DFT results

Formula, Space group, Case, Theory, Remark, Result
Sc₄PS₄, I4/m, "neutral V(Sc), 36-atom cell, from the pure elements", DFT-HSE06, doubtful: it includes the strain energy of another functional's geometry, defect formation energy 3.2 eV
L21 TiCo₂Al, -, "Zr(Ti), 1 in 8", MACE-MPA-0 (machine-learned potential), -, substitution energy E_sub 0.6 eV
V₂MoSi(110) surface, Ama2, 5.8 Å film, DFT-PBEsol, -, work function φ 4.2 eV
HfSnO₄, I4₁/amd, -, DFT-PBEsol, -, m_e* 0.35 m_0